Computed values

1. CaMgB8 [Pmn21]: WC (remark: doubtful: it includes the strain energy of another functional's geometry) energy relative to the composition-weighted average of MgB₄ and CaB₄ in their Pnma forms 16.00 meV atom⁻¹